Simulation summary

LAK on r2SCAN geometries gives a Ga atom (with a share of the trapped electrons; neighbours O at 1.87, 1.89 and 1.96 Å; nearest metal In at 2.71 Å; 1.67 Å from the defect) at an O vacancy (charge 0; the missing O was bonded to 1 In and 2 Ga; nearest metals Ga at 1.7 Å, In at 2.0 Å, Ga at 2.1 Å, Ga at 3.0 Å and Zn at 3.3 Å) in amorphous InGaZnO4 (cooled at 270 K/ps) (remark: such values missed their lab check; a learned potential made the glass) a gallium-71 quadrupolar coupling C_Q of 19.2 MHz and an asymmetry ηQ of the quadrupole coupling tensor of 0.63.